Simulation summary

fcc platinum (111) on orthorhombic BaPdS<sub>2</sub> (110); r²SCAN+rVV10 with HSE06 band edges (remark: this method failed a lab check: a barrier's change between two metals on one substrate); n-type Schottky barrier height: 0.00813 eV; p-type Schottky barrier height: 1.19 eV